Simulation summary

With hybrid DFT (HSE06), we obtain for Eu2O2S (space group P-3m1) a magnetization M of 2.40 μB per atom. Calculations on a neutral Ni-site vacancy (site 3 of 5) in VNi14Ge (space group #123) (simulation box of 32 atoms) with optB88-vdW yield a density of states within about 0.4 eV of the Fermi energy of 1.408 states/eV per atom, a spin polarisation near the Fermi level of -31.18 %, a total magnetization of the cell of 7.838 Bohr magnetons and a largest on-site spin moment of 0.599 Bohr magnetons. Calculations on a (101) slab of beta-silver cadmium iodide (space group #121) (t_film = 22.7 Å) with hybrid DFT (HSE06) yield a surface formation energy of 0.07 J m⁻². With vdW-DF, we obtain for IrCo2Ga (space group F-43m) a density of states within about 0.2 eV of the Fermi energy of 1.149 states/eV per atom, an average Fermi velocity of 1.927 10⁵ m/s, a spin polarisation near the Fermi level of -70.29 % and a largest on-site spin moment of 1.708 Bohr magnetons. Calculations on a (11-20) slab of Ag2CuAl2 (space group #160) (t_film = 4.3 Å) with SevenNet-l3i5 (machine-learned potential) yield a surface formation energy of 1.03 J m⁻². Calculations on TiVPt6 (space group P4/mmm) with PBEsol+DMFT yield a largest local d moment surviving at long times in the paramagnet of 1.585 Bohr magnetons, a largest instantaneous d-shell moment m_inst of 2.302 Bohr magnetons and a quasiparticle mass enhancement factor m*/mb of 2.155. Calculations on a sheet of CdHgTe2 (space group P21/c) (2 layers) with rVV10 yield a VBM depth below vacuum of 5.42 eV. Calculations on a (110) slab of Mg3HfAu4 (space group #123) (t_film = 6.9 Å) with r2SCAN+SOC yield a calculated bandgap of 0.00 eV. With DFT-PBEsol, we obtain for neutral H at an interstitial site in RbLiTe (space group #129) (simulation box of 48 atoms) a total magnetization of the cell of 1 Bohr magnetons and a largest on-site spin moment of 0.485 Bohr magnetons. With BLYP, we obtain for a neutral Hg-site vacancy (next to 2 Se and 2 Te) in Hg3SSeTe (space group #44) (simulation box of 30 atoms) a calculated electronic gap between occupied and empty levels of 0.081 eV. Calculations on a (100) slab of K2PdS2 (space group #71) (t_film = 10.8 Å) with DFT (LDA) yield an electron affinity (EA) of 2.96 eV. With DFT (r2SCAN), we obtain for a (110) slab of Hf2MnRh (space group #225) (t_film = 4.5 Å) a density of states within about 0.2 eV of the Fermi energy of 1.053 states/eV per atom, a spin polarisation near the Fermi level of -49.94 % and a largest on-site spin moment of 3.095 Bohr magnetons. With DFT (r2SCAN), we obtain for substitutional Ga on the Al site in BaZn2AlSn (space group #107) (1 out of 5) a ΔE_sub of -0.30 eV. Calculations on a (010) slab of Sc2MnRh3 (space group #65) (t_film = 13.1 Å) with HSEsol yield a magnetization M of 0.81 μB per atom. Calculations on a (001) film of Ag2Cu3Al (about 13 Å thick (on the ordered crystal's own axes), with Ni for the outermost Ag) with DFT (r2SCAN) yield a density of states within about 0.2 eV of the Fermi energy of 0.441 states/eV per atom. Calculations on neutral antisite Br on the Pd sublattice in K5PdO2Br (space group #123) (36-atom cell, μi = μi(pure element)) with r2SCAN+rVV10 yield an E_f of -0.41 eV. Calculations on neutral antisite Cu on the Mg sublattice in MgPtCu4 (space group #216) (simulation box of 24 atoms) with DFT (r2SCAN) yield a density of states within about 0.4 eV of the Fermi energy of 0.344 states/eV per atom. Calculations on a (11-20) slab of Y2CN2O2 (space group #164) (t_film = 3.7 Å) with DFT-PBEsol yield an electron affinity (EA) of 1.72 eV. Calculations on a neutral native Pt interstitial in Pt2NiCuAl6 (space group #156) (simulation box of 30 atoms) with DFT (r2SCAN) yield a maximum host-atom displacement of 2.842 Å. Calculations on neutral antisite Mo on the W sublattice (site 2 of 3) in TaW5Mo6 (space group #71) (24-atom cell, μi = μi(pure element)) with optB88-vdW (remark: doubtful: it includes the strain energy of another functional's geometry) yield an E_f of 0.01 eV. Calculations on BiSb3As4Se4 (space group #8) with GAM (remark: doubtful: it includes the strain energy of another functional's geometry) yield an excess enthalpy over a mechanical mixture of C2/m BiAsSe and C2/m SbAsSe of -0.477 meV/atom. Calculations on La2BiSbO8 (space group C2) with rSCAN (remark: doubtful) yield a harmonic average of the effective mass of holes over crystal directions of 1.993 m_0. With DFT-PBEsol, we obtain for neutral antisite Pt on the Co sublattice in CoPt2Ni2 (space group #107) (simulation box of 25 atoms) an average nearest-neighbor outward relaxation at the defect site of 0.054 Å and a maximum host-atom displacement of 0.092 Å. Calculations on the (100) surface of FeNi4Al (space group C2/m) (3.8 Å film) with DFT-PBEsol yield a density of states within about 0.2 eV of the Fermi energy of 1.006 states/eV per atom, a spin polarisation near the Fermi level of -58.03 % and a largest on-site spin moment of 2.687 Bohr magnetons. Calculations on a (10-10) slab of Mo2PtC (space group #164) (t_film = 5.0 Å) with HSE12s yield a calculated bandgap of 0.00 eV. With DFT-PBEsol, we obtain for RuPtCoAl3 (space group #99) a magnetization M of 0.04 μB per atom. Calculations on a neutral Cd vacancy (site 2 of 5) in Cd5ZnS3Se3 (space group P3m1) (36-atom cell) with PBE0 (remark: doubtful: the moment doesn't fit the electron count, so bands are partly filled on this k-mesh) yield a calculated max. energy gap near EF of 1.115 eV, a calculated electronic gap between occupied and empty levels of 0.000 eV, a total magnetization of the cell of 1 Bohr magnetons and a largest on-site spin moment of 0.098 Bohr magnetons. Calculations on BeZnSe2 (space group #31) with HSEsol yield a calculated Eg^dir of 3.249 eV. With DFT-PBEsol, we obtain for a neutral Ni-site vacancy in NiAg2Cu5 (space group #47) (32-atom cell, μi = μi(pure element)) an E_f of 1.27 eV. Calculations on Al2InGaN4 (space group #8) with SevenNet-l3i5+D3(BJ) (machine-learned potential) yield an excess enthalpy over a mechanical mixture of P3m1 AlGaN2 and P3m1 AlInN2 of 4.160 meV/atom. Calculations on the (101) surface of anatase TiO2 (space group I41/amd) (10.5 Å film) with SevenNet-l3i5+D3(BJ) (machine-learned potential) yield a surface formation energy of 0.79 J m⁻². In the lab, TiO2 (anatase, I41/amd) shows a mean surface energy of 0.7 J/m². With TPSSh, we obtain for Sr4Ag4Te3SBr4 (space group #107) a calculated bandgap of 1.60 eV.